DFT results

We ran DFT (PBEsol) on intermetallic Pd3Al (P63/mmc, hexagonal) and found that its volume per atom is 14.3 Å³ per atom. We ran DFT (r2SCAN) on potassium thiogallate (KGaS2) (I4/mcm, tetragonal) and found that its heat of formation is -1.21 eV atom⁻¹. When Na5 P1 S1 (P4/mmm, tetragonal) is calculated with PBEsol+D3, the conduction-band effective mass is 0.14 m₀. We ran PET-OMAD-S (machine-learned potential) on Mg2CdP2 (P3m1) and found that its wavenumber of the lowest-lying optical phonon at the Brillouin zone centre (negative if imaginary) is 109.7 cm^-1. When KYSSe (R3m) is calculated with PET-OMAD-S+D3(BJ) (machine-learned potential) (remark: without LO-TO splitting), the top zone-centre optical mode is 265 cm^-1. When NiCu2 (P-3m1) (+1.5% uniaxial strain along [11-20]) is calculated with DFT (r2SCAN), the electronic DOS in a window of about ±0.2 eV centered on the Fermi energy is 0.571 states/eV per atom, the Fermi-surface average of vF is 4.962 10⁵ m/s, the strain energy Es is 1.660 meV per atom and the uniaxial stress (+ tensile, − compressive) is 2.958 GPa. We ran SCAN on intermetallic LaIrIn5 (P4/mmm, tetragonal) and found that its volume per atom is 23.8 Å³ per atom. When nickel aluminum silicide (Ni2AlSi) (Fm-3m, cubic) (lattice fixed to that of Ru2AlSi) is calculated with DFT (PBEsol), the net magnetic moment μ is 0.00 μB per atom. When Al2 As1 Bi2 In1 (P3m1, trigonal) is calculated with PET-MAD-S 1.6 (machine-learned potential), the volume per atom is 30.9 Å³ per atom. We ran hybrid DFT (HSE06) on intermetallic LaPd2Ga (R-3m, rhombohedral) and found that its bulk modulus B is 88 GPa. We ran LDA+U on niobium vanadium oxide (NbVO5) (P4/nmm, tetragonal) (remark: doubtful) and found that its conduction-band effective mass is 0.96 m₀. When Hg3 Mg3 Se5 Te1 (P3m1, trigonal) is calculated with DFT (r2SCAN), the mass density is 5.728 g/cm3, the average nearest-neighbor distance is 2.633 Å, the lattice constant a is 4.347 Å, the lattice parameter c is 21.21 Å and the Mg-site bond length averaged over the 4 nearest neighbours is 2.625 Å. When intermetallic NbRuMo4 (Cmmm, orthorhombic) is calculated with DFT (PBEsol), the bulk modulus B is 268 GPa. We ran HISS on Ag1 Br1 Cl3 Ga1 (P1, triclinic) and found that its bulk modulus B is 4 GPa. When Al7 N2 P5 (R3m, rhombohedral) (lattice fixed to that of Ga7N2P5) is calculated with OFR2, the theoretical energy gap is 0.38 eV. When AlB2-type titanium diboride is calculated with DFT (PBEsol), the wavenumber of the lowest-lying optical phonon at the Brillouin zone centre (negative if imaginary) is 525.8 cm^-1. When S3 Si1 Zn1 (R-3, rhombohedral) is calculated with r2SCAN+D3(BJ)-ATM, the average high-frequency dielectric constant is 6.607, the zero-frequency electronic refractive index (directional average) is 2.570 and the optical birefringence (extraordinary minus ordinary) is -0.430. We ran MS-PBEl on V3C2N (Immm) (+1.5% biaxial strain in the (001) plane, other dimensions held) and found that its electronic DOS in a window of about ±0.2 eV centered on the Fermi energy is 0.634 states/eV per atom. When Co3Zn (P-6m2) is calculated with DFT (PBEsol) (remark: without LO-TO splitting), the top zone-centre optical mode is 318 cm^-1. We ran DFT (r2SCAN) on CaAl2O4 (P21/m) and found that its average distance between Al and its 6 nearest neighbours is 1.909 Å. When intermetallic HfTi2Zn (P4/mmm, tetragonal) is calculated with DFT (PBEsol), the C33 is 171.7 GPa, the C44 is 60.46 GPa, the direction-averaged Drude plasma frequency is 2.998 eV, the basal-plane Drude plasma energy ħω_p is 2.984 eV, the Drude plasma frequency for light polarized along c is 3.027 eV and the ⟨ρλ⟩ (orientational average) is 17.21 10⁻¹⁶ Ω m². When calcium nickel gold nitride (Ca2NiAuN) (P4/mmm, tetragonal) is calculated with hybrid DFT (HSE06), the VRH shear modulus G is 41.60 GPa, the VRH Young's modulus is 106.1 GPa, the C11 is 133.0 GPa, the C12 is 31.12 GPa, the C13 is 47.66 GPa and the C33 is 211.9 GPa. When C1 Si1 Y3 (Pm-3m, cubic) is calculated with SevenNet-l3i5 (machine-learned potential), the wavenumber of the lowest-lying optical phonon at the Brillouin zone centre (negative if imaginary) is 91.94 cm^-1. When Ag4 Cs1 K1 Rb2 Se4 (C2/m, monoclinic) is calculated with DFT (LDA), the volume per atom is 27.6 Å³ per atom. When CsRbCl2 (P4/mmm) is calculated with DFT (r2SCAN), the volume per atom is 33.0 Å³ per atom. When Ca2 N1 Sb1 Sr1 (P4/mmm, tetragonal) is calculated with PET-MAD-S 1.6+D3(BJ) (machine-learned potential), the wavenumber of the lowest-lying optical phonon at the Brillouin zone centre (negative if imaginary) is 84.54 cm^-1. We ran DFT (PBEsol) on vanadium platinum nitride (V3PtN) (Pm-3m, cubic) (remark: without LO-TO splitting) and found that its top zone-centre optical mode is 726 cm^-1. We ran hybrid DFT (HSE06) on titanium hafnium antimonide (TiHfSb) (I4/mmm, tetragonal) (lattice fixed to that of TiTaSb) and found that its electronic DOS in a window of about ±0.2 eV centered on the Fermi energy is 0.690 states/eV per atom. When potassium lithium antimonide (KLi2Sb) (Fm-3m, cubic) is calculated with HSE03, the theoretical minimum direct band gap is 2.253 eV. We ran MACE-MPA-0 (machine-learned potential) on Cd3Zn3S4Se2 (P3m1) (remark: without LO-TO splitting) and found that its top zone-centre optical mode is 300 cm^-1. We ran vdW-DF3-opt1 on intermetallic Mg2CdPd3Zn2 (Immm, orthorhombic) and found that its electronic DOS in a window of about ±0.2 eV centered on the Fermi energy is 0.280 states/eV per atom. When rubidium lithium magnesium telluride (RbLiMgTe2) (I-4m2, tetragonal) is calculated with DFT (PBEsol), the wavenumber of the lowest-lying optical phonon at the Brillouin zone centre (negative if imaginary) is 51.40 cm^-1, the average high-frequency dielectric constant is 5.070, the average κL at 300 K is 1.018 W/(m·K), the κph(300 K) perpendicular to the c axis is 1.254 W/(m·K), the lattice contribution to the c-axis thermal conductivity at 300 K is 0.546 W/(m·K) and the directionally averaged lattice thermal conductivity at 300 K without isotope scattering is 1.046 W/(m·K).